Task: estimate the DFT (LDA) result for AsP3Nb4O16 (space group P1) (remark: doubtful: it includes the strain energy of another functional's geometry).
Answer: energy of mixing from AsNbO4 and PNbO4 in the Pna21 structure -1.733 meV/atom